First-principles data

PBEsol run on K2O6TaV in Fm-3m finished: density = 5.769 g/cm³, mean distance to the nearest neighbour = 2.070 Å, lattice constant a = 7.761 Å, mean distance from the V site to its 6 nearest neighbours = 1.888 Å
PBE0@PBE run on InTe, isolated sheet finished: electron affinity = 3.6 eV
LAK run on GaSb in I-4m2, -0.75% uniaxial strain along [110] finished: calculated band gap = 0.0 eV; vs expt.: unstrained GaSb (zinc blende, F-43m): band gap 0.73 eV (300 K, direct)
PBEsol run on NbOTe in Cmmm finished: volume = 18 Å³ per atom
LDA run on CoNiSi4 in P4/mmm, +0.5% (001) biaxial strain finished: density of states within about 0.2 eV of the Fermi level = 0.204 states/eV per atom, energy relative to the unstrained cell = 0.446 meV/atom, mean in-plane stress, positive in tension = 1.137 GPa
PBE run on Fe2OTe in P2_1/m finished: formation energy = -0.4 eV per atom
PBEsol run on Ni2ZnSi in Fm-3m finished: density of states within about 0.2 eV of the Fermi level = 0.431 states/eV per atom, mean Fermi velocity = 6.948 10⁵ m/s, shear modulus (Hill average) = 49.62 GPa, Young's modulus (Hill average) = 137.4 GPa, elastic constant C11 = 223.1 GPa, elastic constant C12 = 186.9 GPa
PBEsol run on PTa in P-6m2 finished: density = 11.36 g/cm³, mean distance to the nearest neighbour = 2.519 Å, lattice constant a = 3.284 Å, lattice constant c = 3.318 Å, mean distance from the Ta site to its 6 nearest neighbours = 2.519 Å; vs expt.: PTa (tetragonal, I41md): density 11.15 g/cm³
PET-OMAD-S (machine-learned potential) run on Bi4Sn in I4/mmm finished: shear modulus (Hill average) = 12.21 GPa, Young's modulus (Hill average) = 34.17 GPa, elastic constant C11 = 62.75 GPa, elastic constant C12 = 46.65 GPa, elastic constant C13 = 55.65 GPa, elastic constant C33 = 83.92 GPa
CHGNet 0.3.0 (machine-learned potential) run on Co6HfZr2Si6 in C2/m, -0.8% biaxial strain in the (001) plane finished: volume = 13 Å³ per atom
PBE run on Ga6Ni7Sc4 in Im-3m finished: volume = 15 Å³ per atom
HSE06 run on BiMn2O6Sc in R3, -2.4% biaxial strain in (0001), no Poisson relaxation finished: calculated band gap = 0.7 eV
GW (G0W0@PBE) run on BiSbTe3 in R3m finished: calculated band gap = 0.3 eV
LAK run on FeNiPdPt in R3m finished: density of states within about 0.2 eV of the Fermi level = 0.831 states/eV per atom, mean Fermi velocity = 3.875 10⁵ m/s, spin polarisation near the Fermi level = -64.65 %, largest spin moment on one atom = 3.184 μB
LDA run on InGa3Se4 in P3m1 finished: hole mass (harmonic mean over directions) = 0.117 m_e
PBEsol run on CGe2Si in Pmm2, under an applied pressure of 5 GPa finished: density of states within about 0.4 eV of the Fermi level = 0.143 states/eV per atom